Simulation summary

compound, space group, system, functional, result
La₄GeP, No. 123, -, DFT (r2SCAN), product of resistivity and electron mean free path along the c direction 21.35 10⁻¹⁶ Ω m²
dhcp copper, -, -, DFT (PBEsol), product of resistivity and electron mean free path along the c direction 6.985 10⁻¹⁶ Ω m²; energy relative to the face-centred cubic (fcc) structure 1.80 meV atom⁻¹
LaV₂Si₂C, No. 123, -, DFT (r2SCAN), product of resistivity and electron mean free path along the c direction 35.77 10⁻¹⁶ Ω m²
Pt-Ag compound PtAg₅, No. 123, -, DFT (r2SCAN), product of resistivity and electron mean free path along the c direction 13.04 10⁻¹⁶ Ω m²; total energy with respect to the P-62m structure 5.29 meV atom⁻¹
Sr-Ir-Au compound Sr₂Ir₃Au, No. 166, -, DFT (r2SCAN), product of resistivity and electron mean free path along the c direction 20.31 10⁻¹⁶ Ω m²
calcium aluminum germanide Ca₂Al₃Ge, No. 187, -, DFT (r2SCAN), product of resistivity and electron mean free path along the c direction 48.34 10⁻¹⁶ Ω m²
magnesium copper silicide Mg₄CuSi, No. 97, -, DFT (r2SCAN), product of resistivity and electron mean free path along the c direction 12.18 10⁻¹⁶ Ω m²
Ta-Pt-In compound Ta₂Pt₂In, No. 139, -, DFT (r2SCAN), product of resistivity and electron mean free path along the c direction 31.90 10⁻¹⁶ Ω m²
Sc-In-Al compound ScIn₂Al, No. 123, in the YIn₂Al lattice, DFT (r2SCAN), product of resistivity and electron mean free path along the c direction 13.17 10⁻¹⁶ Ω m²
In2AuSn2, P3m1, -, DFT (r2SCAN), product of resistivity and electron mean free path along the c direction 11.26 10⁻¹⁶ Ω m²
scandium hafnium indium carbide Sc₂HfInC, No. 123, -, DFT (r2SCAN), product of resistivity and electron mean free path along the c direction 17.69 10⁻¹⁶ Ω m²
Ta3W2Nb, P4/mmm, -, DFT (r2SCAN), product of resistivity and electron mean free path along the c direction 11.71 10⁻¹⁶ Ω m²